Crystal  Symmetry  Case  Functional  Result
Ca4GeN4  P21/c  (001) surface, ending in Ca over N  r²SCAN  surface energy 1.0 J/m2
Ba3InP3  Pnma  (100) surface, ending in P over Ba, from the bulk band edges  HSE06  ionization potential 3.0 eV